Computed values

r²SCAN+rVV10 run on Mg2GaSbN4 (space group #13) finished: magnetic moment = 0.00 μB per atom
HSE06 hybrid DFT run on Cs4BeGa3Ti3O12(AsO4) (space group #4) finished: magnetic moment = 0.00 μB per atom